Computed values

rev-vdW-DF2 gives a ScRh4(110) slab [I4/m] (12.9 Å film) a theoretical band gap of 0.00 eV.
DFT-PBEsol gives fluorine-site bromine (Br_F) (next to 1 Ga) in MgAg2GaF7 weberite (1 in 28) a substitution energy of 1.60 eV.
HISS gives a beta-KBH4(001) slab (9.8 Å film) a theoretical band gap of 7.51 eV.
DFT-r2SCAN gives nitrogen-site arsenic (As_N) (site 1 of 4) in ordered Sc0.125In0.875N [C2/m] (1 in 16) a substitution energy of 3.12 eV.
GW (G0W0 from r2SCAN) gives Sr2CrTaO6 [I4/m] (remark: not the ground state) a theoretical widest gap near the Fermi level of 3.244 eV and a theoretical gap between filled and empty levels of 3.244 eV.
MACE-MPA-0 (machine-learned potential) gives a Ti4TaRu(010) slab [C2/m] (8.9 Å film) a surface energy of 1.90 J/m².
DFT-HSE06 gives KLi2As [Pmmn] a theoretical band gap of 1.39 eV.
DFT-HSE06 gives an Ag4Al(110) slab [I4/m] (4.5 Å film) a work function of 3.82 eV.
DFT (LDA) predicts that Ni8B3C [P422] has a density of states within about 0.4 eV of the Fermi level of 0.625 states/eV per atom.
rSCAN gives CrB4 [Immm] a theoretical band gap of 0.00 eV.
DFT-HSE06 predicts that Li4Hf3TiRh4Pb4 [P-43m] has a volume of 16.6 Å³ per atom.
WC predicts that the (100) surface of LiBaBi [P4/nmm] (12.4 Å film) (remark: doubtful: it includes the strain energy of another functional's geometry) has a surface energy of 0.70 J/m².
MACE-MPA-0 (machine-learned potential) gives Cu2RhTi2Al [I4/mmm] (remark: doubtful: the cell and its end members may not have kept one structure) an energy of mixing from Cu2RhAl3 and Cu2RhTi3 in the P4/mmm structure of -77.82 meV/atom.
DFT-r2SCAN gives Sc5In2Al [Fmmm] a lattice constant a of 6.265 Å, a lattice constant b of 6.266 Å and a lattice constant c of 18.05 Å.
HSEsol gives a neutral Co-on-Ir antisite (next to 8 Ir and 5 Si) in Ir3CoSi2 [Pmc21] (24-atom cell) a density of states within about 0.4 eV of the Fermi level of 0.279 states/eV per atom, a spin polarisation near the Fermi level of 4.11 %, a net spin moment of the cell of 9.074 μB and a largest spin moment on one atom of 2.095 μB.
DFT-HSE06 gives cubic ZrN a density of states within about 0.2 eV of the Fermi level of 0.286 states/eV per atom and a mean Fermi velocity of 11.74 10⁵ m/s.
vdW-DF3-opt2 gives selenium-site gallium (Ga_Se) (site 2 of 2) in gamma-InSe (1 in 14) a substitution energy of 2.64 eV.
DFT-PBEsol predicts that BaMgSe2O8 [R-3] has a static dielectric constant of 9.1.
DFT-HSE06 predicts that a Sr2CaMg3(110) slab [P4/mmm] (11.5 Å film) (remark: doubtful: it includes the strain energy of another functional's geometry) has a surface energy of 0.51 J/m².
MS0 gives a thin film exposing the (001) face of Ti2Rh3 (about 8 Å thick, with Ir for the outermost Rh) a density of states within about 0.2 eV of the Fermi level of 0.947 states/eV per atom.
MS0 predicts that a MgHf2Ir3(101) slab [P4/mmm] (15.0 Å film) has a density of states within about 0.2 eV of the Fermi level of 0.447 states/eV per atom.
DFT-PBEsol gives VPd5Au2 [I4/mmm] a volume of 14.9 Å³ per atom.
DFT-r2SCAN predicts that a Ta4Ga2C(100) slab [Pbam] (10.8 Å film) has a surface energy of 2.69 J/m².
DFT (LDA) gives a MnSnSb2O8(010) slab [Cmmm] (3.4 Å film) (remark: not the ground state; doubtful: it includes the strain energy of another functional's geometry) a surface energy of 0.89 J/m².